MnTi deposited on HfO2 by r2SCAN meta-GGA (remark: a learned potential made the glass) -> work function of the parted electrode 3.51 eV, unrelaxed work of separation 3.53 J/m²
Pt3Os deposited on HfSiO4 by r2SCAN meta-GGA (remark: a learned potential made the glass) -> work function of the parted electrode 5.19 eV, unrelaxed work of separation 0.807 J/m²
Ti3Fe deposited on HfO2 by r2SCAN meta-GGA (remark: a learned potential made the glass) -> work function of the parted electrode 3.55 eV, unrelaxed work of separation 3.80 J/m²
Ta3Pt on amorphous Al2O3 by r2SCAN meta-GGA (remark: a learned potential made the glass) -> work function of the parted electrode 4.11 eV, unrelaxed work of separation 2.88 J/m²
RuV deposited on ZrO2 by r2SCAN meta-GGA (remark: a learned potential made the glass) -> work function of the parted electrode 4.06 eV, unrelaxed work of separation 2.92 J/m²
CuTa deposited on ZrO2 by r2SCAN meta-GGA (remark: a learned potential made the glass) -> work function of the parted electrode 4.13 eV, unrelaxed work of separation 2.01 J/m²
HfY on amorphous Al2O3 by r2SCAN meta-GGA (remark: a learned potential made the glass) -> work function of the parted electrode 2.89 eV, unrelaxed work of separation 3.64 J/m²
ReTa deposited on ZrO2 by r2SCAN meta-GGA (remark: a learned potential made the glass) -> work function of the parted electrode 4.04 eV, unrelaxed work of separation 3.57 J/m²
Hf3Ti deposited on ZrO2 by r2SCAN meta-GGA (remark: a learned potential made the glass) -> work function of the parted electrode 3.59 eV, unrelaxed work of separation 4.53 J/m²
Ag3Ru deposited on Al2O3 by r2SCAN meta-GGA (remark: a learned potential made the glass) -> work function of the parted electrode 4.21 eV, unrelaxed work of separation 0.551 J/m²
Ir3Sc deposited on Al2O3 by r2SCAN meta-GGA (remark: a learned potential made the glass) -> work function of the parted electrode 3.15 eV, unrelaxed work of separation 2.76 J/m²
MoPt on amorphous Al2O3 by r2SCAN meta-GGA (remark: a learned potential made the glass) -> work function of the parted electrode 4.45 eV, unrelaxed work of separation 1.81 J/m²
CuTi deposited on HfO2 by r2SCAN meta-GGA (remark: a learned potential made the glass) -> work function of the parted electrode 3.56 eV, unrelaxed work of separation 3.40 J/m²
Ir deposited on ZrO2 by r2SCAN meta-GGA (remark: a learned potential made the glass) -> work function of the parted electrode 5.22 eV, unrelaxed work of separation 1.94 J/m²
La3Ta deposited on Al2O3 by r2SCAN meta-GGA (remark: a learned potential made the glass) -> work function of the parted electrode 2.69 eV
CoTa deposited on ZrO2 by r2SCAN meta-GGA (remark: a learned potential made the glass) -> work function of the parted electrode 4.10 eV, unrelaxed work of separation 3.17 J/m²
Pd deposited on HfO2 by r2SCAN meta-GGA (remark: a learned potential made the glass) -> work function of the parted electrode 4.92 eV, unrelaxed work of separation 1.27 J/m²
W3Bi deposited on Al2O3 by r2SCAN meta-GGA (remark: a learned potential made the glass) -> work function of the parted electrode 4.07 eV, unrelaxed work of separation 0.235 J/m²
PdTi deposited on ZrO2 by r2SCAN meta-GGA (remark: a learned potential made the glass) -> work function of the parted electrode 3.77 eV, unrelaxed work of separation 3.12 J/m²
Sr3Hf deposited on Al2O3 by r2SCAN meta-GGA (remark: a learned potential made the glass) -> work function of the parted electrode 2.60 eV
Ti3W deposited on ZrO2 by r2SCAN meta-GGA (remark: a learned potential made the glass) -> work function of the parted electrode 3.56 eV, unrelaxed work of separation 4.24 J/m²
PbTi deposited on ZrO2 by r2SCAN meta-GGA (remark: a learned potential made the glass) -> work function of the parted electrode 3.67 eV, unrelaxed work of separation 1.38 J/m²
TlZr deposited on HfSiO4 by r2SCAN meta-GGA (remark: a learned potential made the glass) -> work function of the parted electrode 3.69 eV, unrelaxed work of separation 0.783 J/m²
LuTi on amorphous HfO2 by r2SCAN meta-GGA (remark: a learned potential made the glass) -> work function of the parted electrode 3.12 eV, unrelaxed work of separation 4.28 J/m²